Calculated properties

formula  space group  method  remark  formation energy [eV per atom]  measured
As4 Ga4 Mg1 Se1  R3m  TPSS  doubtful: it includes the strain energy of another functional's geometry  -0.50  -
Au1 Si1 Sr1  P-6m2  PBEsol  -  -0.67  -
Hf2 O6 Pb1 Sr1  Imm2  r2SCAN  -  -3.20  -
C1 Si1 Zr2  Pmn2<sub>1</sub>  HSE06  doubtful: it includes the strain energy of another functional's geometry  -0.54  -
Hf3 O8 V1  Immm  PBEsol  -  -3.17  -
nickel monoboride (NiB)  Pnma  RPA@r2SCAN  -  -0.15  NiB (orthorhombic, Cmcm): formation enthalpy -46.4 kJ/mol (298 K)
Pt3 S1 Se5  R3  SCAN+rVV10  -  -0.52  -
Na2ZnSiS2Se2  Fmm2  PBEsol  -  -0.80  -
B4 Ga3 P7  I-4m2  PBEsol  -  -0.22  -
YNiAl2  Cmcm  HSE06  -  -0.72  -
Mn3 Si4  I4/mmm  r2SCAN-L  -  -0.21  -
Hg5 Mg3 S6 Se2  P3m1  r2SCAN  -  -0.73  -
Hg3 Te4 Zn1  P-43m  PBEsol  -  -0.20  -
Hg4 Mg1 S4 Se1  R3m  PBEsol+D3(BJ)  -  -0.46  -
Ge1 Nb4 Si3 Te4  I-42m  HSE06+D3(BJ)  doubtful: it includes the strain energy of another functional's geometry  -0.57  -
Ag1 Sb1  Amm2  LDA  doubtful: it includes the strain energy of another functional's geometry  0.22  -
C1 La1 S1 Sc1  R3m  HSE06  -  -1.30  -
InPtAl5  P4/mmm  r2SCAN  -  -0.26  -
C1 N1 Ta1 Ti1  Pmm2  PBEsol  -  -0.79  -
Rh1 Ti2 W1  P4/mmm  PET-OMat-S (machine-learned potential)  -  -0.45  -
Ba1 N1 Sn1 Sr2  P4/mmm  MACE-MPA-0 (machine-learned potential)  -  -0.58  -
Cu2 Ir1 Zn1  P4/mmm  HSE06  -  -0.10  -
Al2 As5 Ga4 Sb1  P3m1  PET-OMat-S (machine-learned potential)  -  -0.30  -
Hf1 W1 Zn4  F-43m  r2SCAN  -  -0.11  -